Computed values

## rhombohedral InGaZnO4 (R3m), neutral Zn vacancy defect, 28-atom cell
DFT-PBEsol results
net spin magnetization integrated over the cell: 2 μ_B
largest single-site spin moment (m_max): 0.384 μ_B

## tetragonal K2MgH4 (I4/mmm), Eu incorporated on the K sublattice, under +3.6% of biaxial strain in the (001) plane, 1 in 18
DFT-r2SCAN results
remark: doubtful
net spin magnetization integrated over the cell: 7.33 μ_B
largest single-site spin moment (m_max): 6.692 μ_B

## hexagonal Ca4Sb2Se (P-6m2), Sn incorporated on the Sb sublattice, 25% Sn
PBE+D3 results
net spin magnetization integrated over the cell: 1 μ_B
largest single-site spin moment (m_max): 0.315 μ_B

## Ba2CaWS6 (I4/m), La substituting for Ba, 1 in 6
WC results
remark: doubtful
net spin magnetization integrated over the cell: 0.061 μ_B
largest single-site spin moment (m_max): 0.014 μ_B

## Al2NP (P3m1), Si substituting for P, 1 in 9
DFT (LDA) results
remark: doubtful: the moment doesn't fit the electron count, so bands are partly filled on this k-mesh
net spin magnetization integrated over the cell: 0.688 μ_B
largest single-site spin moment (m_max): 0.090 μ_B

## Ga2AlP3 (P3m1), neutral Ga interstitial, 36-atom cell
DFT-PBE results
remark: doubtful
net spin magnetization integrated over the cell: 0.097 μ_B
largest single-site spin moment (m_max): 0.003 μ_B

## orthorhombic Li2PNO2 (Cmc2_1), neutral N vacancy defect, 48-atom cell
PBE+D3 results
net spin magnetization integrated over the cell: 1 μ_B
largest single-site spin moment (m_max): 0.286 μ_B

## rhombohedral NaLiNb2O6 (R3), neutral Li vacancy defect, 40-atom cell
DFT-r2SCAN results
net spin magnetization integrated over the cell: 1 μ_B
largest single-site spin moment (m_max): 0.091 μ_B

## Hf3ZrO8 (Pmm2), Y substituting for Hf (site 1 of 2), 1 in 6
DFT (LDA) results
remark: doubtful
net spin magnetization integrated over the cell: 0.276 μ_B
largest single-site spin moment (m_max): 0.032 μ_B

## rhombohedral In7As6Sb (R3m), Hg incorporated on the In sublattice (site 1 of 7), 14.3% Hg
DFT-PBEsol results
remark: doubtful
net spin magnetization integrated over the cell: 0.238 μ_B
largest single-site spin moment (m_max): 0.096 μ_B

## ScAl2N3 (P-3m1), S substituting for N (next to 1 Al and 4 Sc), 1 in 18
DFT-PBE results
remark: doubtful: the moment doesn't fit the electron count, so bands are partly filled on this k-mesh
net spin magnetization integrated over the cell: 0.750 μ_B
largest single-site spin moment (m_max): 0.052 μ_B

## hexagonal BP (P6_3/mmc), neutral P vacancy defect, 48-atom cell
LAK results
remark: doubtful: the moment doesn't fit the electron count, so bands are partly filled on this k-mesh
net spin magnetization integrated over the cell: 0.852 μ_B
largest single-site spin moment (m_max): 0.081 μ_B

## orthorhombic Rb2MnS2 (Ibam), Cu incorporated on the Mn sublattice, 1 in 6
DFT-PBE results
remark: not the ground state
net spin magnetization integrated over the cell: 24 μ_B
largest single-site spin moment (m_max): 4.041 μ_B

## NaIO2F2 (Cmcm), Pb substituting for Na, 1 in 4
WC results
remark: doubtful
net spin magnetization integrated over the cell: 0.333 μ_B
largest single-site spin moment (m_max): 0.057 μ_B

## InGa2Al3P6 (Cm), neutral P vacancy (site 1 of 6), 36-atom cell
DFT-PBEsol results
remark: doubtful: the moment doesn't fit the electron count, so bands are partly filled on this k-mesh
net spin magnetization integrated over the cell: 0.608 μ_B
largest single-site spin moment (m_max): 0.081 μ_B

## hexagonal Nb3VC2N2 (P-6m2), Bi incorporated on the Nb sublattice (next to 3 C and 2 N), 16.7% Bi
DFT-PBEsol results
remark: doubtful
net spin magnetization integrated over the cell: 0.006 μ_B
largest single-site spin moment (m_max): 0.005 μ_B

## GaS, As incorporated on the S sublattice in a sheet, under +1.2% of biaxial strain in its plane, 12.5% As
DFT-PBE results
net spin magnetization integrated over the cell: 1 μ_B
largest single-site spin moment (m_max): 0.163 μ_B

## rhombohedral ordered Mg0.5Zn0.5O (R-3m), Ni incorporated on the Zn sublattice, 1 in 7
revPBE results
net spin magnetization integrated over the cell: 2 μ_B
largest single-site spin moment (m_max): 1.551 μ_B

## trigonal MgGeN2 (P3m1), neutral N vacancy defect (next to 3 Ge and 1 Mg), under +2% of biaxial strain in the (0001) plane (on the ordered crystal's own axes), 36-atom cell
DFT-PBEsol results
remark: doubtful
net spin magnetization integrated over the cell: 0.274 μ_B
largest single-site spin moment (m_max): 0.023 μ_B

## hexagonal ordered GaSe0.5S0.5 (P-6m2), Cd incorporated on the Ga sublattice (next to 1 Ga and 3 Se), 1 in 16
PBE+D3(BJ) results
remark: doubtful: the moment doesn't fit the electron count, so bands are partly filled on this k-mesh
net spin magnetization integrated over the cell: 0.555 μ_B
largest single-site spin moment (m_max): 0.025 μ_B

## trigonal WMo3S3Se5 (P3m1), Sb incorporated on the S sublattice (site 2 of 3), 1 in 9
PBE+D3(BJ) results
remark: doubtful
net spin magnetization integrated over the cell: 0.179 μ_B
largest single-site spin moment (m_max): 0.023 μ_B

## GeCrTe3, Sb substituting for Ge in a sheet, 1 in 6
DFT-PBE results
net spin magnetization integrated over the cell: 17 μ_B
largest single-site spin moment (m_max): 2.981 μ_B

## 2H-SiC, neutral interstitial Li atom, 36-atom cell
PBE+D3(BJ) results
remark: doubtful
net spin magnetization integrated over the cell: 0.001 μ_B
largest single-site spin moment (m_max): 0.000 μ_B

## rhombohedral Y2Al3N5 (R-3m), neutral Al vacancy defect (site 1 of 2), 40-atom cell
DFT-PBEsol results
remark: doubtful: the moment doesn't fit the electron count, so bands are partly filled on this k-mesh
net spin magnetization integrated over the cell: 1.181 μ_B
largest single-site spin moment (m_max): 0.133 μ_B